DFT results

the learned potential PET-MAD, at its own relaxed structure and not DFT's predicts that tetragonal LaRu2Ga2 (I4/mmm) has a MLFF-relaxed volume of 18.89 Å^3/atom, a MLIP formation energy of the MLIP-relaxed structure of -0.507 eV atom⁻¹ and an E_hull (ML potential only, no DFT relaxation) of 7 meV/atom.